Simulation summary

crystal  space group  theory  result
C$_{8}$H$_{6}$N$_{2}$O$_{3}$  P2$_{1}$/c  r²SCAN+rVV10  average QTAIM charge of C 0.37 e; average QTAIM charge of H 0.34 e; average QTAIM charge of O -1.05 e; average QTAIM charge of N -0.94 e
SnAg$_{2}$RbCl$_{8}$  P$\bar{1}$  r²SCAN+rVV10  atomic volume 26.0 Å³ per atom
AgBiS$_{2}$O$_{8}$  R$\bar{3}$  r²SCAN  E_above_hull 32 meV/atom; energy of cohesion 4.11 eV atom⁻¹; density 5.42 g/cm³; formation energy per atom including spin-orbit coupling -1.248 eV atom⁻¹
C$_{15}$H$_{13}$ClNO$_{2}$PSe  P$\bar{1}$  r²SCAN+rVV10  occupation n_2p per O atom 4.6; centroid of the occupied O 2p PDOS (E$_{VBM}$ = 0) -4.19 eV; occupation n_2p per N atom 3.6; centroid of the occupied N 2p PDOS (E$_{VBM}$ = 0) -5.37 eV; occupation n_4p per Se atom 4.5; centroid of the occupied Se 4p PDOS (E$_{VBM}$ = 0) -0.80 eV
C$_{8}$H$_{20}$Br$_{2}$CoO$_{6}$  P$\bar{1}$  r²SCAN+rVV10 shifted to the HSE06 gap  direct-transition absorption onset at α = 1 × 10⁴ cm⁻¹ 5.75 eV; calculated excess of the optical onset over the energy gap 1.13 eV; direct-transition absorption onset at α = 10 × 10⁴ cm⁻¹ 7.48 eV; absorption coefficient at 589 nm from direct transitions 0.00 per μm; limiting efficiency of a 0.5-micrometre-thick solar cell based on the direct absorption spectrum 0.0 %
PuGd$_{2}$O$_{6}$  Immm  r²SCAN shifted to the HSE06 gap  a-axis refractive index at 589 nm 3.02; n$_{b}$(589 nm) 2.67; n (E ∥ c, λ = 589 nm) 3.38
HfBa$_{3}$P$_{3}$  P2$_{1}$/c  r²SCAN+rVV10  average QTAIM charge of Ba 1.29 e; average QTAIM charge of Hf 1.59 e; average QTAIM charge of P -1.82 e
TaTiSe$_{4}$  P2/m  r²SCAN+rVV10  electric field gradient V$_{zz}$ at Ti -3.12 ×10²¹ V/m²; asymmetry parameter of the electric field gradient at Ti 0.20; size of the Ti NMR quadrupolar coupling C$_{Q}$ 18.6 MHz; highest nuclear quadrupole resonance frequency of titanium 3.98 MHz; electric field gradient V$_{zz}$ at Ta -15.3 ×10²¹ V/m²; asymmetry parameter of the electric field gradient at Ta 0.24